First-principles data

Within HSE, SbB3O6 in C2, no. 5 is found to have a heat of formation of -2.2 eV per atom.

LiGeCl3 in R-3, no. 148 was studied in r²SCAN, where its heat of formation equals -1.3 eV per atom.

Within r²SCAN, the magnesium cadmium molybdenum oxide MgCd2MoO6 in R3, no. 146 is found to have a heat of formation of -1.9 eV per atom.

the lithium thallium sulfide LiTlS in P4/nmm, no. 129 was studied in r²SCAN+rVV10, where its heat of formation equals -0.9 eV per atom.

GeICl in Pnma, no. 62 was studied in r²SCAN, where its heat of formation equals -0.5 eV per atom.

the rubidium nickel silicide RbNi2Si2 in I4/mmm, no. 139 was studied in GGA-PBEsol, where its heat of formation equals -0.2 eV per atom.

SnGeI4 in Pm, no. 6 was studied in HSE06+D3, where its heat of formation equals -0.4 eV per atom.

the sodium titanium niobium sulfide NaTi2NbS6 in P-31m, no. 162 was studied in r²SCAN+rVV10, where its heat of formation equals -1.5 eV per atom.

Sr2SnGeO6 in I4/m was studied in r²SCAN, where its heat of formation equals -2.5 eV per atom.

Within r²SCAN+rVV10, the barium titanium tantalum sulfide Ba2TiTaS6 in P-3m1, no. 164 is found to have a heat of formation of -1.9 eV per atom.

Within r²SCAN+rVV10, Cu2MgGeSe4 in Pmn2_1, no. 31 is found to have a heat of formation of -0.6 eV per atom.

intermetallic TaVRe2 in Fm-3m, no. 225 was studied in r²SCAN, where its heat of formation equals -0.4 eV per atom.

Within r²SCAN+rVV10, KBaSb2O6 in Fm-3m is found to have a heat of formation of -2.1 eV per atom.

rocksalt lithium bromide in Fm-3m, no. 225 was studied in r²SCAN, where its heat of formation equals -1.7 eV per atom. Measurements on it find a formation enthalpy of -83.9 kcal/mol (NaCl type, 298 K).

the strontium aluminum selenide SrAl2Se4 in I422, no. 97 was studied in r²SCAN, where its heat of formation equals -1.5 eV per atom.

the strontium telluride SrTe2 in P4/nmm, no. 129 was studied in r²SCAN+rVV10, where its heat of formation equals -1.2 eV per atom.

MgInPO4 in R-3, no. 148 was studied in r²SCAN+rVV10, where its heat of formation equals -2.4 eV per atom.

Within GGA-PBEsol, the potassium magnesium molybdenum nitride K4MgMoN4 in Pban, no. 50 is found to have a heat of formation of -0.4 eV per atom.

CaICl3 in P2/m, no. 10 was studied in r²SCAN+rVV10, where its heat of formation equals -1.7 eV per atom.

RbHI2 in C2/m, no. 12 was studied in r²SCAN+rVV10, where its heat of formation equals -0.8 eV per atom.

LiSbSi2O6 in C2/c, no. 15 was studied in r²SCAN+rVV10, where its heat of formation equals -2.5 eV per atom.

Within r²SCAN+rVV10, the calcium nickel silicide CaNiSi in Pnma, no. 62 is found to have a heat of formation of -0.5 eV per atom.

Within r²SCAN, zircon-type YAsO4 in I41/amd is found to have a heat of formation of -2.6 eV per atom.

KGe2SiP3 in Pmc2_1, no. 26 was studied in r²SCAN+rVV10, where its heat of formation equals -0.3 eV per atom.